Crystal  Symmetry  System  Method  Remark  Defect formation energy [eV]
HfRu2FeC  P4/mmm, #123  neutral Fe vacancy, 30-atom host supercell, chemical potentials taken from the elemental phases  DFT (r2SCAN)  doubtful: the cells may be in different spin or electronic states, so their differences needn't come from the stated change  0.1